We ran r2SCAN+rVV10 on the reaction AsH2* + H* → AsH* + H2(g) (elimination from an adsorbed fragment; the group's H leaves with the other site's H) at two neighbouring rebonded atoms at a step's foot (Si-AsH2 and Si-H) on otherwise H-covered Si(001)-(2×1) with SB steps (rebonded) (4.73 nm² surface cell) (remark: its electronic state is in doubt; the path's product lies well above the lowest) and found that its zero-point correction to the reaction energy (to the separated products) is -0.18 eV.
When the reaction O-H* + (O)2InMe* → (O)3In* + CH4 (later ligand exchange; following O-H* + InMe3 → O-InMe2* + CH4 and then O-H* + O-InMe2* → (O)2InMe* + CH4; the grafted In is bonded to two O of the surface) on amorphous SiO2 surface with an OH density of 4.1 nm⁻² (1.45 nm² surface cell) is calculated with r2SCAN+rVV10 (remark: may be largely strain; one patch of a glass that a learned potential made), the zero-point correction to the reaction energy (to the separated products) is -0.05 eV.
We ran r2SCAN+rVV10 on the reaction CH3* + H* → CH4(g) (recombinative desorption) at facing atoms of two dimer rows (Ge-CH3 and Ge-H) on otherwise hydrogen-covered silicon (001)-(2×1) surface (2.36 nm² surface cell) (remark: a state with two lone dangling bonds may have a lower, spin-polarized form) and found that its zero-point correction to the reaction energy (to the separated products) is 0.02 eV.
We ran r2SCAN+rVV10 on the etch step (*N)3Si(NH2) + HCl(g) → (*N)2SiCl(NH2) + *NH (HCl breaking the Si-N back bond) on a-Si3N4 with 4.3 NH2/nm² and 4.3 NH/nm² (at the Si atom initially coordinated to four N atoms at 1.72, 1.75, 1.77 and 1.77 Å, breaking the 1.77 Å bond, 1.16 nm² supercell) (remark: its edge-sharing tetrahedra may be unusually reactive; one patch of a glass that a learned potential made; one site of one small amorphous model; the surface is metastable, as it has a lower form) and found that its zero-point correction to the reaction energy (from the separated reactants to the product) is 0.16 eV.